formula, system, functional, remark, ¹¹⁵In C_Q [MHz]
amorphous indium zinc oxide with an atomic In:Zn ratio of 2:1, "In atom (bonded to 6 O at 2.10 to 2.23 Å), pristine, quenched model 3", HSE06 on r2SCAN geometries, "such values missed their lab check, which had only other elements; a learned potential made the glass", 182